First-principles data

[transition-state theory on r2SCAN+rVV10 (no better than guessing on published processes)] Co native-oxide model wurtzite CoO(0001) (5.7 bridging OH/nm²) vs. a-SiO2 (4.1 OH/nm²), initial uptake of dicarbonyl(cyclopentadienyl)(ethyl)ruthenium with no inhibitor, precursor pressure at the surface 10 Pa (remark: this method missed its lab check on sticking probabilities; first steps on ideal surfaces, not a film's selectivity; one patch of a glass that a learned potential made; the slab has a lower form; this approach missed its lab check on selectivity; uptake on SiO2 is rough): decimal log of the ratio of uptake rates on oxidized Co and on SiO2 at 150 °C = -4.7, decimal log of the ratio of uptake rates on oxidized Co and on SiO2 at 250 °C = -3.9, decimal log of the ratio of uptake rates on oxidized Co and on SiO2 at 350 °C = -3.4